α-alumina, Ca substituting for Al complexed with Hf substituting for Al (Ca_{Al}–Hf_{Al}), charge -1, spin 1/2, about C3 symmetry, nucleus: Hf with 6 O at 2.06 to 2.13 Å, part of the defect and with the most spin by r2SCAN on HSE06 geometries => net unpaired spin inside the atomic Voronoi polyhedron 0.596 electrons
Nb(110) surface carrying 19.6 adsorbed sulfur atoms per nm², with no termination before adsorption, cell area 0.92 nm² by r2SCAN+rVV10 (remark: a rebuilt layer, which a real surface needn't reach) => mean QTAIM (Bader) atomic charge of added S bonded to 5 Nb -1.14 e, d(S-Nb), mean for added S bonded to 5 Nb 2.569 angstrom
TS2 of Ge-O bond cleavage in the GeO2 model cluster Ge(OH)3-OGe(OH)3 under aqueous acid hydrolysis with H3O⁺, 1 further explicit water, etchant at 1 mol/L, associative path; at this point: H transfer by B3LYP-D4/C-PCM => Ge–O_LG distance (LG: leaving group) 1.894 angstrom, imag. freq. (abs. value) 331 cm⁻¹
clean Co(0001), surface Co atom (bonded to H and 9 Co; level with the adsorbate-free surface's top heavy atom; one of 2 alike) beside reacted SiH3Cl (split into ClH2Si (on Co) and H (on Co)), areal coverage of 1.19 per square nanometer by r2SCAN+rVV10 (remark: other products may be lower) => Co–H bond length 1.76 angstrom, shortest Co–Co bond length 2.41 angstrom, maximum bond distance r_max(Co–Co) 2.47 angstrom
layered hexagonal GaN alloyed with Mg and Zr (16.7% and 16.7% of the cation sublattice, respectively), flat layers imposed, +2% biaxial strain relative to the wurtzite phase's (0001) plane, one Ga32Mg8Zr8N48 SQS cell by r2SCAN+rVV10 => effective coordination number of nitrogen 3.5, mean interatomic distance from N to its bonded neighbors 1.962 angstrom
hydroxylated m-HfO2 (-111) bearing 2.3 on-top OH/nm² and 2.3 bridge-bonded OH/nm², recoil ejection of Hf from the surface, Hf sitting 2.28 Å below the top atom, 6-fold coordinated to substrate O, one run after a 22.24 eV kick straight out along the normal, lateral cell area 1.31 nm², 0 K by r2SCAN molecular dynamics (remark: may be off, as the trajectory didn't conserve energy well) => potential energy change ΔV at 109.3 fs along the trajectory 13.18 eV, potential energy change ΔV at 136.3 fs along the trajectory 14.31 eV, potential energy change ΔV at 167.8 fs along the trajectory 15.44 eV, potential energy change ΔV at 200.17 fs along the trajectory 15.66 eV, potential energy change ΔV at 234.15 fs along the trajectory 15.91 eV, potential energy change ΔV at 273.15 fs along the trajectory 15.88 eV
gaseous SbH2(OSiMe3), name: dihydrido(trimethylsiloxo)antimony by binary-encounter-Bethe (BEB) theory on G0W0 levels//ωB97X-D3(BJ) (remark: this method missed its lab check) => peak total electron-impact ionisation cross-section 20.0 Å²
reaction Al(N(CH3)2)2(Me-amd)* → Al(N(CH3)2)2* + Me-amd* on Al-terminated NiAl(100), Me-amd: N,N'-dimethylacetamidinate by RPBE//rev-vdW-DF2 (remark: the barrier may be far too high, as the path may not begin at the reactant's lowest pose) => activation energy from the adsorbed reactant 0.49 eV, transition-state level on the energy profile, with the gas-phase reactant as zero -1.07 eV
α-cristobalite SiO2(101) with 4.9 single silanols per nm², reaction O-H* + BEt3 → O-BEt2* + C2H6 (first ligand exchange), 1.63 nm² cell by r2SCAN+rVV10 (remark: charges from the smooth valence density) => net Bader charge of the reacting O at the TS -1.49 e, net Bader charge of the reacting H at the TS 0.47 e, net Bader charge of the reacting B at the TS 1.99 e, net Bader charge of the reacting C at the TS -0.59 e
the reaction MoH2(NH3)Cp2* → MoH2Cp2* + NH3* on Mo/N-terminated β-Mo2N(001) by optB88-vdW//rev-vdW-DF2 (remark: this method puts whole depositions too far uphill; an adsorbate's ring lies on the surface, and has nearly left its metal; the program warned about an electronic state) => energy change of the surface reaction, each species adsorbed on its own -0.79 eV
clean Al(111), C atom (in C2H5; bonded to 3 H and C; one of 2 alike) of the adsorbed product of the step ZnEt* → Zn* + Et* (earlier: ZnEt2 dissociates at its bond to Et), areal coverage of 0.91 per square nanometer by RPBE ΔSCF on r2SCAN+rVV10 geometries (remark: not checked against measurements; the product may have lower forms) => C 1s core-level shift vs. C bonded to 3 H and C in gaseous DEZ (adsorbate-free surface work function added) -1.85 eV
baddeleyite (zirconia), C substituting for O complexed with Hf substituting for Zr (C_{O}–Hf_{Zr}), charge +1, spin 1/2, on the O site with 3 Zr at a mean 2.09 Å, about C1 symmetry, nucleus: O with 1 C at 1.44 Å and 3 Zr at 2.23 to 2.24 Å, 1.44 Å from the atom with the most spin by hybrid DFT (HSE06) => ¹⁷O isotropic hyperfine coupling constant -10.1 MHz, anisotropic ¹⁷O hyperfine coupling constant b (A∥ = a + 2b) -12.2 MHz, ¹⁷O nuclear quadrupole coupling e²Qq/h -7.10 MHz, electric field gradient asymmetry parameter 0.40, net unpaired spin inside the atomic Voronoi polyhedron 0.075 electrons, s contribution to the site's PAW-sphere spin magnetisation 0.001 electrons